crystal & symmetry & method & remark & alloy formation enthalpy from the Immm parent compounds HfSn$_2$GeO$_8$ and HfW$_2$GeO$_8$ [meV per atom] \\
\hline
HfSnWGeO8 & Imm2 & TPSS & doubtful: it includes the strain energy of another functional's geometry & 36.17 \\